DFT results

transition-state theory on HSE06-D3(BJ)//r2SCAN+rVV10 with a ωB97M-V cluster correction run on SiO₂(101) surface (α-cristobalite) bearing 4.9 OH/nm² as single silanols, reaction O-H* + VCl4 → O-VCl3* + HCl (first ligand exchange), lateral cell area of 1.63 nm² (remark: r2SCAN+rVV10 missed its lab check on barriers) finished: log10 of the number of barrier crossings per second per free site from the gas at 1 Torr, 100 °C = 0.6, log10 of the number of barrier crossings per second per free site from the gas at 1 Torr, 200 °C = 0.4, log10 of the number of barrier crossings per second per free site from the gas at 1 Torr, 300 °C = 0.4, log10 of the number of barrier crossings per second per free site from the gas at 1 Torr, 400 °C = 0.3, log k (base 10, s⁻¹) referenced to the adsorbed state, T = 100 °C = 3.9, log k (base 10, s⁻¹) referenced to the adsorbed state, T = 200 °C = 5.7
transition-state theory on rev-vdW-DF2//r2SCAN+rVV10 run on hydrogen-passivated Ge(100)-2×1 surface with one hydrogen atom on each dimer atom, etch step (*Ge)2(*GeH)GeBr + H2O(g) → (*Ge)2GeBr(OH) + *GeH2 (H2O breaking the Ge-Ge dimer bond), 1.28 nm² slab model (remark: r2SCAN+rVV10 missed its lab check on barriers) finished: decadic logarithm of the barrier-crossing frequency per vacant site in s⁻¹ from the gas at 1 Torr and 25 °C = -13.9, decadic logarithm of the barrier-crossing frequency per vacant site in s⁻¹ from the gas at 1 Torr and 250 °C = -6.9, decadic logarithm of the barrier-crossing frequency per vacant site in s⁻¹ from the gas at 1 Torr and 600 °C = -3.0, decadic logarithm of the barrier-crossing rate constant in s⁻¹ from the adsorbed state at 25 °C = -8.3, decadic logarithm of the barrier-crossing rate constant in s⁻¹ from the adsorbed state at 250 °C = 0.2
transition-state theory on r2SCAN+rVV10 run on clean InN(112̄0) surface, reaction N2H4(g) → NH2* + NH2* (dissociative adsorption; NH2 goes to the N atom and NH2 to the In atom) at two bonded surface atoms (bare In and bare N), lateral cell area of 1.40 nm² (remark: this method missed its lab check on barriers; a higher saddle may lie on the way) finished: log10 of the number of barrier crossings per second per free site from the gas at 1 Torr, 700 °C = -5.2, log k (base 10, s⁻¹) referenced to the adsorbed state, T = 400 °C = -11.2, log k (base 10, s⁻¹) referenced to the adsorbed state, T = 550 °C = -6.5, log k (base 10, s⁻¹) referenced to the adsorbed state, T = 700 °C = -3.3
transition-state theory on r2SCAN+rVV10 run on α-Al₂O₃(0001) bearing 15.3 bridging OH per nm² (hydroxylated), reaction O-AlMe(OiPr)* + N2O → O-Al(OMe)(OiPr)* + N2 (oxidant's insertion; following O-H* + AlMe2(OiPr) → O-AlMe(OiPr)* + CH4; the grafted Al is bonded to one O and one OH of the surface), lateral cell size 1.37 nm² (remark: not checked against measurements) finished: log10 of the number of barrier crossings per second per free site from the gas at 1 Torr and 100 °C = -11.6, log10 of the number of barrier crossings per second per free site from the gas at 1 Torr and 200 °C = -8.7, log10 of the number of barrier crossings per second per free site from the gas at 1 Torr and 300 °C = -6.7, log10 of the number of barrier crossings per second per free site from the gas at 1 Torr and 400 °C = -5.3, decadic logarithm of the unimolecular rate constant (s⁻¹) for reaction of the adsorbed complex at 100 °C = -7.0, decadic logarithm of the unimolecular rate constant (s⁻¹) for reaction of the adsorbed complex at 200 °C = -3.1
transition-state theory on rev-vdW-DF2//r2SCAN+rVV10 run on otherwise H-terminated diamond (111) surface, reaction H(g) + F* → HF(g) (abstraction by a radical) at a surface C atom, co-adsorbed H on an adjacent C, slab supercell with 0.88 nm² surface area per side (remark: r2SCAN+rVV10 missed its lab check on barriers) finished: log10 of the number of barrier crossings per second per free site from the gas at 1 Torr, 700 °C = 3.4, log10 of the number of barrier crossings per second per free site from the gas at 1 Torr, 900 °C = 3.8, log10 of the number of barrier crossings per second per free site from the gas at 1 Torr, 1100 °C = 4.2
transition-state theory on rev-vdW-DF2//r2SCAN+rVV10 run on AlN(101̄0) with Al-OH and N-H surface groups, one on each top Al and N atom, reaction O-H* + InMe3 → O-InMe2* + CH4 (first ligand exchange), lateral cell area of 0.93 nm² (remark: r2SCAN+rVV10 missed its lab check on barriers) finished: log10 of the number of barrier crossings per second per free site from the gas at 1 Torr, 100 °C = 2.3, log10 of the number of barrier crossings per second per free site from the gas at 1 Torr, 200 °C = 1.7, log10 of the number of barrier crossings per second per free site from the gas at 1 Torr, 300 °C = 1.3, log10 of the number of barrier crossings per second per free site from the gas at 1 Torr, 400 °C = 1.0, log k (base 10, s⁻¹) referenced to the adsorbed state, T = 100 °C = 6.4, log k (base 10, s⁻¹) referenced to the adsorbed state, T = 200 °C = 7.7
transition-state theory on RPBE//r2SCAN+rVV10 run on Si(111)-(2×2) adatom and rest-atom structure, clean, etch step PF3(g) → F (on 1 Si) + PF2 (on 1 Si), with the surface's Si-Si and Si-Si parted, and Si-Si formed (PF3 breaking its P-F bond), A = 1.54 nm² per surface cell (remark: not checked against measurements; a lower path may exist) finished: common logarithm of the reaction frequency per free site in s⁻¹ at 25 °C, gas supplied at 1 Torr = -16.7, common logarithm of the reaction frequency per free site in s⁻¹ at 250 °C, gas supplied at 1 Torr = -8.8, common logarithm of the reaction frequency per free site in s⁻¹ at 600 °C, gas supplied at 1 Torr = -4.3
transition-state theory on HSE06-D3(BJ)//r2SCAN+rVV10 run on β-Si3N4(0001) with 6.0 NH2 and 6.0 NH per nm², reaction N-H* + SiH3Cl → N-SiH3* + HCl (first ligand exchange), 1.50 nm² cell (remark: r2SCAN+rVV10 missed its lab check on barriers; the products lie above the transition state) finished: log10 of the number of barrier crossings per second per free site from the gas at 1 Torr and 100 °C = 2.3, log10 of the number of barrier crossings per second per free site from the gas at 1 Torr and 200 °C = 2.0, log10 of the number of barrier crossings per second per free site from the gas at 1 Torr and 300 °C = 1.8, log10 of the number of barrier crossings per second per free site from the gas at 1 Torr and 400 °C = 1.7, log10(k/s⁻¹) for barrier crossing from an intermediate at 100 °C = 6.7, log10(k/s⁻¹) for barrier crossing from an intermediate at 200 °C = 7.9
transition-state theory on RPBE//r2SCAN+rVV10 run on clean (110) surface of GaP, etch step *PH + HCl(g) → Cl (on 1 Ga) + *PH-H (HCl splitting its H-Cl bond; once the site has reacted with 1 HCl), A = 1.25 nm² per surface cell (remark: not checked against measurements) finished: common logarithm of the reaction frequency per free site in s⁻¹ at 250 °C, gas supplied at 1 Torr = -2.8, common logarithm of the reaction frequency per free site in s⁻¹ at 600 °C, gas supplied at 1 Torr = -0.4, common logarithm of the elementary-step rate constant in s⁻¹ at 25 °C, referenced to the adsorbed state = -0.9, common logarithm of the elementary-step rate constant in s⁻¹ at 250 °C, referenced to the adsorbed state = 5.1, common logarithm of the elementary-step rate constant in s⁻¹ at 600 °C, referenced to the adsorbed state = 8.4
transition-state theory on r2SCAN+rVV10 run on GaN(10-10), with one NH2 on each top Ga and one H on each top N, reaction NH2* + H2O2 → OOH* + NH3 (surface group's replacement), 0.99 nm² cell (remark: not checked against measurements) finished: log10 of the number of barrier crossings per second per free site from the gas at 1 Torr and 100 °C = 1.0, log10 of the number of barrier crossings per second per free site from the gas at 1 Torr and 200 °C = 0.9, log10 of the number of barrier crossings per second per free site from the gas at 1 Torr and 300 °C = 0.8, log10 of the number of barrier crossings per second per free site from the gas at 1 Torr and 400 °C = 0.8, decadic logarithm of the unimolecular rate constant (s⁻¹) for reaction of the adsorbed complex at 100 °C = 1.4, decadic logarithm of the unimolecular rate constant (s⁻¹) for reaction of the adsorbed complex at 200 °C = 3.7